First-principles data

Within PBEsol, interstitial O at the Σ27 35.4° asymmetric GB (1 -4 1)/(-11 -4 5) in fcc Rh (site no. 2 of 146 in order of increasing energy from a machine-learning potential, 1.09 solutes per nm²) (remark: not checked against measurements) is found to have an E_seg relative to the most stable site in bulk Rh (negative if bound) of -2.31 eV.